* OH-terminated amorphous HfO2 (6.7 OH nm⁻²), reaction PH3 → PH2* + H* (with the H going to the surface's O), supercell area of 1.19 nm²: ωB97M-V//r²SCAN+rVV10 (remark: not checked against measurements; one patch of a glass that a learned potential made; other bonds change too) reaction energy to the adsorbed products relative to the separated reactants (annealed surface) 0.04 eV
* Al(CH3)I(a) → Al(CH3)(a) + I(a) on the Al-terminated (110) face of Al3Ta: optB88-vdW//rev-vdW-DF2 (remark: this method puts whole depositions too far uphill) ΔE_rxn (species adsorbed separately) 0.34 eV